HSE run on oxygen vacancy with incorporated fluorine near the interface between amorphous HfO2 and the amorphous In2O3 beneath it, 1.0 Å into the amorphous HfO2 from interface 1 (remark: one site in one model; a lower structure may be missing; not checked against measurements) finished: F binding energy relative to interstitial F 5.1 Å into a-HfO2, positive if bound, E_F at the VBM of a-In2O3 = 2.47 eV, energy to release F to an interstitial site 5.1 Å into amorphous HfO2, Fermi level at mid-gap of amorphous In2O3 = 2.47 eV, fluorine binding energy with respect to interstitial F 5.1 Å into amorphous HfO2 (positive = bound), Fermi level at the conduction-band minimum of amorphous In2O3 = 2.47 eV